Simulation summary

With DFT-PBE, we obtain for a neutral Ti-on-Cr antisite (Ti$_{\mathrm{Cr}}$) in CrTiZrN$_3$ (space group P3m1) (simulation box of 24 atoms) a density of states N(E) averaged over approximately E$_F$ ± 0.4 eV of 0.401 states/eV per atom, an electron spin polarization in an energy window around E$_F$ of 0.06 %, a total spin magnetic moment of the cell of 6.047 μB and a largest atomic spin magnetic moment of 2.204 μB.
With DFT-PBE, we obtain for a neutral Ta vacancy (V$_{\mathrm{Ta}}$) in ordered Ta$_{0.25}$Nb$_{0.75}$P (space group Pm) (simulation box of 32 atoms) a density of states N(E) averaged over approximately E$_F$ ± 0.4 eV of 0.607 states/eV per atom.
Calculations on HfN (space group Immm) with optB88-vdW yield a density of states N(E) averaged over approximately E$_F$ ± 0.4 eV of 0.289 states/eV per atom.
Calculations on neutral interstitial B (B$_{\mathrm{i}}$) in ordered Ta$_{0.5}$Nb$_{0.5}$N (space group P-3m1) (simulation box of 32 atoms) with DFT-PBEsol yield a density of states N(E) averaged over approximately E$_F$ ± 0.4 eV of 0.212 states/eV per atom.
Calculations on C replacing B (C$_{\mathrm{B}}$) in FeCoB (space group Ima2) (doped with 25% carbon) with DFT-PBEsol yield a density of states N(E) averaged over approximately E$_F$ ± 0.4 eV of 0.847 states/eV per atom, an electron spin polarization in an energy window around E$_F$ of -33.47 %, a total spin magnetic moment of the cell of 11.27 μB and a largest atomic spin magnetic moment of 1.835 μB.
Calculations on Cr substituting for Mn (next to 4 Fe and 4 Mn) in Mn3Fe3Si2 (space group R3m) (16.7% Cr) with DFT-PBE (remark: doubtful) yield a density of states N(E) averaged over approximately E$_F$ ± 0.4 eV of 0.836 states/eV per atom, an electron spin polarization in an energy window around E$_F$ of 22.03 %, a total spin magnetic moment of the cell of 7.828 μB and a largest atomic spin magnetic moment of 2.396 μB.
With DFT-r2SCAN, we obtain for Hf substituting for Sn in Heusler LiAg2Sn (space group Fm-3m) (1 in 8) a density of states N(E) averaged over approximately E$_F$ ± 0.4 eV of 0.276 states/eV per atom.
With WC, we obtain for a neutral Al-on-Zr antisite (Al$_{\mathrm{Zr}}$) in C14 ZrAl$_2$ (simulation box of 36 atoms) a density of states N(E) averaged over approximately E$_F$ ± 0.4 eV of 0.405 states/eV per atom.
Calculations on Co3PtSi4 (space group R3) with r2SCAN+rVV10 yield a density of states N(E) averaged over approximately E$_F$ ± 0.4 eV of 0.337 states/eV per atom.
With DFT-PBE, we obtain for Al replacing B (Al$_{\mathrm{B}}$) in AlB2-type MgB$_2$ (space group P6/mmm) (1/16 substitution) a density of states N(E) averaged over approximately E$_F$ ± 0.4 eV of 0.230 states/eV per atom.
Calculations on P replacing C (P$_{\mathrm{C}}$) in Si$_2$CGe (space group P-4m2) (1/8 substitution) with DFT (LDA) yield a density of states N(E) averaged over approximately E$_F$ ± 0.4 eV of 0.128 states/eV per atom.
Calculations on Al replacing C (Al$_{\mathrm{C}}$) in Ge$_5$C (space group I-4m2) (1/5 substitution) with DFT (LDA) yield a density of states N(E) averaged over approximately E$_F$ ± 0.4 eV of 0.147 states/eV per atom.